Computed values

Crystal	Space group	Method	Remark	Result
Na2Si2O5	Ccc2	r2SCAN+rVV10	without LO-TO splitting	highest-frequency Γ mode without LO–TO splitting 1174 cm^-1
KRbS	Pnma	r2SCAN	-	volume per atom 32 Å³/atom
HfBr2Cl2	P2/c	HSE06	-	calculated bandgap 4.4 eV
Ti2Li10Si3O15	Cmc2_1	r2SCAN	-	formation enthalpy -2.8 eV/atom